{"compound": "ordered Mg0.4Cd0.6Te", "space_group": "I-4m2", "method": "PBEsol", "enthalpy of formation [eV/atom]": -0.55}
{"compound": "Ni2Pd2Au3In2", "space_group": "Cm", "method": "MACE-MPA-0 (machine-learned potential)", "VRH shear modulus G [GPa]": 31.86, "Young's modulus (Voigt–Reuss–Hill average) [GPa]": 88.10, "highest Gamma-point phonon wavenumber of the calculated cell [cm^-1]": 160.3, "energy of mixing ΔE_mix (reference states: Pd4Au3In2 and Ni4Au3In2, both in space group C2/m) [meV per atom]": 22.68, "Poisson's ratio (Voigt–Reuss–Hill average)": 0.383, "longitudinal sound speed in the polycrystalline material [km/s]": 3.593}